Formula; Case; Theory; Remark; Thermochemical threshold at 0 K [eV]
dissociative ionization of gaseous AlH(NH2)2 by electron impact to give AlH(NH2) + NH2⁺ + 2 e⁻; -; B2GP-PLYP-D3(BJ)//ωB97X-D3(BJ); not checked against measurements; 15.65
gas-phase ion-pair formation e⁻ + n-C6H14 → nBu⁺ (rearranged) + C2H5⁻ + e⁻; parent molecule: hexane; ωB97M-V//ωB97X-D3(BJ); not checked against measurements; 10.91